rev-vdW-DF2 predicts that BH$_{3}$ adsorbed on Cl-precovered Mo(321) with 7.2 Cl atoms per nm² (1.11 nm² cell) (remark: the layer rearranges into a higher form than its reference, and a lower one may exist) has a minimum adsorbate–surface B–Mo distance of 2.33 Å, a minimum adsorbate–surface H–Mo distance of 1.90 Å and a d$_{max}$(B-H) within the adsorbate of 1.42 Å.
HSE06 predicts that the $\mathrm{S_{O}}$–$\mathrm{Zr_{Hf}}$ complex in monoclinic HfO$_{2}$ (charge -1, spin 1/2, on the O site with 3 Hf at a mean 2.08 Å, about C1 symmetry, nucleus: Hf with 7 O at 2.05 to 2.25 Å, 3.3 Å from the atom with the most spin) (remark: hardly checked against measurements for such a metal; the isotropic part lacks core polarization) has an isotropic hyperfine coupling constant of ¹⁷⁷Hf of 5.78 MHz and a ¹⁷⁷Hf anisotropic hyperfine parameter b (A∥ = a + 2b) of -0.32 MHz.
BEEF-vdW + harmonic transition-state theory on rescaled rev-vdW-DF2 geometries and vibrations predicts that inward diffusion of B at the Si-terminated PtSi(011) surface (axes b < a < c, 1.3 B atoms/nm², from its most stable site up to 2.37 Å deep to that 2.37 to 4.73 Å deep) (remark: not checked against measurements; a host atom moved far off its site) has a base-10 logarithm of the rate constant in s⁻¹ at 200 °C of -1.3, a base-10 logarithm of the rate constant in s⁻¹ at 300 °C of 1.2 and a base-10 logarithm of the rate constant in s⁻¹ at 400 °C of 3.0.
r2SCAN predicts that a Zn atom (bonded to 5 O; 3.74 Å from the defect) at interstitial H (charge -1; as H on metal; nearest metals Ga at 1.5 Å, Ga at 2.5 Å, Ga at 2.7 Å, In at 2.9 Å and In at 3.2 Å) in a-In–Ga–Zn–O with cation ratio In:Ga:Zn = 2:3:1 (remark: such values missed their lab check; a learned potential made the glass; usually not the lowest form at this charge) has a C_Q (e²qQ/h) of ⁶⁷Zn of 23.1 MHz and an EFG tensor asymmetry of 0.62.
LAK on r2SCAN geometries predicts that an O atom (neighbours Ga at 1.82 Å (which has 4 O), Ga at 1.84 Å (4 O), Zn at 1.96 Å (3 O); 2.49 Å from the defect) at an O vacancy with one H 2.9 Å away (charge 0; as H on metal; the missing O was bonded to 1 Ga and 3 Zn; the metals nearest to the vacant site are Zn at 1.7 Å, Zn at 1.9 Å, Ga at 3.4 Å, Zn at 3.4 Å and Ga at 3.6 Å) in a-Ga-Zn-O (cation ratio Ga:Zn = 1:2) (remark: not checked against measurements; a learned potential made the glass; this form is never the stable one in HSE06) has an isotropic ¹⁷O hyperfine constant a$_{iso}$ of -50.9 MHz, a smallest-magnitude ¹⁷O A-tensor principal component of -45.1 MHz, a ¹⁷O hyperfine principal value (intermediate in magnitude) of -45.4 MHz and a principal value of A(¹⁷O) with the largest magnitude of -62.2 MHz.
r2SCAN-D4//ωB97X-D3(BJ) predicts that the gas-phase dissociative ionization e⁻ + Co(CO)(NO)(NMe3) → Co(CO)(NMe3) + NO⁺ + 2 e⁻ (remark: not checked against measurements) has a thermochemical reaction threshold ΔE(0 K) of 11.93 eV.
r2SCAN ΔSCF on HSE06 geometries gives an O atom (bonded to 1 P at 1.66 Å and 1 Si at 1.68 Å with an angle of 148°; bonded to the added P; at the interface) at a Si dangling bond (backed by two Si and one O) with P in place of the Si (charge 0; 0.4 Å into the Si from the interface) in a stack of HfO$_{2}$/Si(001) (remark: atoms' shifts narrowly missed their lab check; one small model of the interface) an O 1s chemical shift from the average binding energy in the bulk-like region of the amorphous HfO$_{2}$ in the absence of the defect of 1.18 eV.
HSE06 predicts that Cu on Zn's site next to Na on Zn's site in wurtzite ZnO (space group P63mc) (charge 0, spin 1, about Cs symmetry, nucleus: Zn with 4 O at 1.95 to 2.04 Å, 3.23 Å from the atom with the most spin, mean of 2 alike) (remark: the isotropic part lacks core polarization) has a ⁶⁷Zn principal hyperfine coupling constant (smallest in magnitude) of -2.55 MHz, a ⁶⁷Zn HFC tensor eigenvalue of intermediate magnitude of -3.40 MHz and a ⁶⁷Zn principal hyperfine coupling constant (largest in magnitude) of -4.47 MHz.
rev-vdW-DF2//r2SCAN+rVV10 predicts that the removal of one surface atom as RhCl3(g) on Cl-adsorbed Rh(111) (θ = 16.1 Cl/nm², initially adsorbate-free surface) (0.75 nm² cell) (remark: not checked against measurements; a rebuilt layer, which a real surface needn't reach; an upper bound; r2SCAN+rVV10's magnetism here may be an artefact) has a ΔE$_{removal}$ at the most favorable site found, with any ligands drawn from the surface of 2.97 eV.
rev-vdW-DF2 predicts that hydrogen in-diffusion at the Si/Ti-terminated C54-TiSi$_{2}$(131) surface (axes a < b < c, the most weakly bound atom of an adsorbed layer of 9.5 H atoms/nm² (7 per cell), with the others left on the surface, from its most stable site on the surface to that up to 2.15 Å deep) (remark: not checked against measurements) has an overall energy barrier without zero-point correction of 0.91 eV, a zero-point vibrational energy (ZPVE) correction to the barrier height of -0.03 eV and a pre-exponential factor at 300 °C of 8.6e+12 s⁻¹.
HSE06 gives a $\mathrm{Ru_{Al}}$ center in Al$_{2}$SbAs (space group P$\bar{4}$m2) (an ordered alloy) a zero-phonon line energy E$_{ZPL}$ for capture of an electron by the defect with charge +1 of 0.97 eV, a lattice reorganization energy λ (e⁻ capture, initial q = +1) of 0.19 eV, an avg. phonon energy (e⁻ capture at q = +1) of 27 meV, a lower bound to the Huang-Rhys S factor for electron capture at a centre in charge state +1 of 7.1, a classical barrier for nonradiative electron capture in the +1 charge state of 0.81 eV and a luminescence peak if a centre of charge +1 captures an electron radiatively of 0.78 eV.
r2SCAN with a full core hole predicts that an O atom (neighbours Ga at 1.91 Å (which has 4 O), Zn at 2.00 Å (4 O), Zn at 2.11 Å (4 O), In at 2.17 Å (4 O)) in a-In–Ga–Zn–O with cation ratio In:Ga:Zn = 2:1:3 (defect-free, quenched sample 3, 1 eV broadening, energy scale calibrated to ZnO's measured peak) (remark: not checked against measurements; a learned potential made the glass) has an O K-edge absorption intensity at the top of peak 1 of 4 (as a cross section) of 1.06 Mb, an absolute height of the 2nd of 4 peaks in the oxygen K-edge absorption spectrum of 1.09 Mb, an O K-edge XANES intensity at the top of peak 3 of 4 (as a cross section) of 0.66 Mb and an absolute height of the 4th of 4 oxygen K-edge XAS peaks of 0.40 Mb.
ωB97M-V/SMD//B3LYP-D4 with no outer waters predicts that [Sc(H$_{3}$SiO$_{4}$)(OH)(H$_{2}$O)$_{4}$]+ in aqueous media (octahedral, singlet, ligand bound by 1 O, protonated at O ×3; ligand, in any protonation state: silicate) (remark: a structure keeps a stray imaginary mode) has a HOMO level of -10.903 eV, a LUMO energy level (E$_{LUMO}$, potentially a diffuse state) of 0.363 eV, a Gibbs energy of solvation in a continuum solvent of -437.2 kJ mol⁻¹ and a dipole moment μ about the centre of mass of 20.13 D.
harmonic transition-state theory on rev-vdW-DF2 predicts that the reaction CH2CH2I* → C2H4* + I* on Ru(0001) (remark: this method missed its lab check on barriers; no saddle, as the path falls straight to the products; a reactant or product has no intact minimum) has a log10 of the site-normalized backward rate constant in s⁻¹ at unit coverages, 300 °C of -7.3.
HSE06 (partly with r2SCAN force constants) + T-matrix and Boltzmann transport gives a $\mathrm{Cr_{C}}$ center in 3C-SiC (space group F$\bar{4}$3m) (charge +2, 2 unpaired electrons, Cr relaxed off the site, like an interstitial beside a vacancy, no free-carrier scattering, 1e20 defects/cm³) (remark: the same calculation in r2SCAN missed its lab check on dopants that give free carriers; leaves out scattering by the defect's spin or reorientation; may not be converged in the phonon mesh; from a small supercell, whose images affect the defect strongly; the force constants are rough) a lattice thermal conductivity at 300 K with defect scattering from the mass difference only of 299 W/mK.
LAK on r2SCAN geometries predicts that AlP:Zn (F-43m, [Zn] = 1.5×10²¹ cm⁻³, 6.25% of the Al sublattice) (periodic array of neutral dopants, at the undoped r2SCAN lattice, no spin-orbit coupling) (remark: not checked against measurements) has a number of delocalised holes introduced per dopant of 1.